{"compound": "AlB2-type MnB₂", "system": "substitutional selenium impurity at the boron site (SeB), sublattice concentration 1/16", "method": "DFT (r2SCAN)", "density of electronic states g(E) within roughly 0.4 eV on either side of the Fermi level [states/eV per atom]": 0.314, "spin polarisation in the vicinity of the Fermi level [%]": 11.80, "net μ_spin per cell [Bohr magnetons]": 0.958, "maximum local spin moment [Bohr magnetons]": 3.486}
{"compound": "tetragonal Hf₂PtAl₂", "space_group": "#127", "system": "substitutional gallium impurity at the aluminum site (GaAl), sublattice concentration 1/16", "method": "DFT (r2SCAN)", "density of electronic states g(E) within roughly 0.4 eV on either side of the Fermi level [states/eV per atom]": 0.355}
{"compound": "monoclinic PbCdBr₂I₂", "space_group": "#12", "system": "nanosheet, layer count 3", "method": "r²SCAN+D3(BJ)", "VBM depth below vacuum [eV]": 6.68}
{"compound": "tetragonal Ti₄Co", "space_group": "#87", "method": "MEAM (force field)", "remark": "doubtful: it relaxed to a cell whose proportions differ from the given one's by over 8%", "VRH shear modulus G [GPa]": 42.08, "E_Hill [GPa]": 113.5, "elastic tensor component C11 [GPa]": 174.7, "elastic tensor component C12 [GPa]": 85.26, "elastic tensor component C13 [GPa]": 100.2, "elastic tensor component C33 [GPa]": 218.7}
{"compound": "cubic TaMn (110)", "space_group": "#221", "system": "12.8 Å thick", "method": "DFT (PBEsol)", "surface energy γ [J m-2]": 3.23}
{"compound": "orthorhombic YZn₂Ge₂ (001)", "space_group": "#63", "system": "7.9 Å thick", "method": "HSEsol", "calculated band gap Eg [eV]": 0.00}
{"compound": "USb", "space_group": "Fm-3m", "system": "neutral U vacancy, 32-atom cell", "method": "optPBE-vdW", "remark": "doubtful", "net μ_spin per cell [Bohr magnetons]": 38.38}
{"compound": "orthorhombic MgPdF₄ (010)", "space_group": "#65", "system": "10.0 Å thick", "method": "hybrid DFT (HSE06)", "calculated band gap Eg [eV]": 0.00}
{"compound": "hexagonal Sc₆Sb₂P", "space_group": "#189", "system": "neutral antimony-site vacancy (VSb), cell size N_atoms = 27", "method": "WC", "remark": "doubtful: the average over energy may be far from the value at the Fermi level itself, and can even change the other way", "density of electronic states g(E) within roughly 0.4 eV on either side of the Fermi level [states/eV per atom]": 1.220}
{"compound": "monoclinic Hf₂Ta₃Nb₃C₈", "space_group": "#12", "system": "substitutional manganese impurity at the hafnium site (MnHf), sublattice concentration 1/4", "method": "DFT (r2SCAN)", "density of electronic states g(E) within roughly 0.4 eV on either side of the Fermi level [states/eV per atom]": 0.350, "spin polarisation in the vicinity of the Fermi level [%]": 14.37, "net μ_spin per cell [Bohr magnetons]": 3.727, "maximum local spin moment [Bohr magnetons]": 3.539}
{"compound": "tetragonal SrCa₂Zn₂", "space_group": "#139", "method": "DFT (PBEsol)", "density of electronic states g(E) within roughly 0.4 eV on either side of the Fermi level [states/eV per atom]": 0.963}
{"compound": "monoclinic ScCr₂Te₄", "space_group": "#12", "method": "SevenNet-0 (machine-learned potential)", "bulk modulus B0 [GPa]": 39}